Simulation summary

## In2SSeTe (Cm), sheet, 1 layer
HSE06+D3(BJ) results
remark: doubtful
calculated direct band gap: 0.372 eV

## scandium hafnium nitride ScHfN2 (P63/mmc), neutral Sc_Hf, periodic cell with 32 atoms
r²SCAN results
avg. 1NN radial relaxation around the defect (+ outward, − inward): 0.017 Å
maximum atomic displacement in the host lattice: 0.018 Å

## Mg2Cd3S3Te2 (Cm), Sb substituting for S (site 2 of 3), 1 in 9
GGA-PBEsol results
substitutional energy: 2.16 eV

## D019 MoCo3, Re_Mo, Re doping level: 25%
GGA-PBEsol results
a-axis lattice constant: 5.032 Å
lattice constant c: 4.027 Å
average distance from the impurity site to the 12 nearest atoms: 2.504 Å
atomic volume change ΔΩ/Ω0: -0.348 %

## Zn2Sn2PAs3 (P1)
GGA-PBEsol results
cell volume per atom: 24.3 Å3/atom

## intermetallic Co2Ni2Cu3 (R3m), Fe_Ni (site 1 of 2), Fe doping level: 12.5%
GGA-PBEsol results
density of electronic states g(E) within roughly 0.4 eV on either side of the Fermi level: 0.862 states/eV per atom
degree of spin polarisation around EF: -46.39 %
total magnetic moment per cell: 18.1 μ_B
maximum local spin moment: 2.764 μ_B

## Eu2CN2Cl2 (C2/m), (010) surface, 10.3 Å film
HSE12 results
calculated energy gap: 3.06 eV

## L21 MgNi2Sb(110) slab, 8.6 Å slab
r2SCAN+rVV10 results
calculated energy gap: 0.00 eV